## Sc6Sn2O (Fm-3m)
r2SCAN results
crystal density: 4.83 g cm⁻³
energy above the convex hull of competing phases: 47 meV per atom
atomisation energy per atom: 4.83 eV atom⁻¹
density of states at the Fermi level: 0.53 per eV per atom

## α-germanium selenide (Pnma)
optB86b-vdW results
crystal density: 5.41 g cm⁻³
energy above the convex hull of competing phases: 6 meV per atom
experiment: density 5.52 g/cm³ (orthorhombic)

## tetragonal CuCd2GaTe4 (I-42m)
r2SCAN results
crystal density: 5.80 g cm⁻³
energy above the convex hull of competing phases: 25 meV per atom
atomisation energy per atom: 2.68 eV atom⁻¹

## triclinic BaNb4O10 (P1)
r2SCAN results
crystal density: 5.47 g cm⁻³
energy above the convex hull of competing phases: 73 meV per atom
atomisation energy per atom: 6.64 eV atom⁻¹

## Si2BP (I-42d)
r2SCAN results
crystal density: 2.67 g cm⁻³
energy above the convex hull of competing phases: 38 meV per atom
atomisation energy per atom: 4.93 eV atom⁻¹

## orthorhombic CrAl6 (Cmcm)
r2SCAN results
crystal density: 3.23 g cm⁻³
energy above the convex hull of competing phases: 80 meV per atom
atomisation energy per atom: 3.61 eV atom⁻¹
density of states at the Fermi level: 0.40 per eV per atom

## α-beryllium hydride (Ibam)
r2SCAN results
crystal density: 0.78 g cm⁻³
energy above the convex hull of competing phases: -90 meV per atom
atomisation energy per atom: 2.91 eV atom⁻¹
experiment: BeH2 (amorphous): density 0.65 g/cm³ (298 K)

## monoclinic MnO(SeO4) (C2/c)
r2SCAN results
crystal density: 4.24 g cm⁻³
energy above the convex hull of competing phases: 123 meV per atom
atomisation energy per atom: 3.93 eV atom⁻¹